At the r²SCAN+rVV10 level, a 3-atom In cluster on the clean TiSi2 (C54) (001) surface (remark: the thin slab distorts; the surface is metastable, as it has a lower form; this method missed its lab check; reactions weren't searched for, so a lower one may exist) shows a relative energy of the surface-bond-cleaving geometry versus the lowest-lying intact geometry of -0.20 eV. According to HSE06, a Si dangling bond, Si_3 backbonds, near the SiO2/Si0.75Ge0.25(001) interface with Si0.75Ge0.25 pseudomorphic to Si (0.8 Å into the Si0.75Ge0.25 from interface 2, total charge 0, reaction: Si-F → bare Si + F in a nearby bond) (remark: one path at one site in one model; the bonds that change differ from those named; not checked against measurements) has a forward activation energy of 2.56 eV.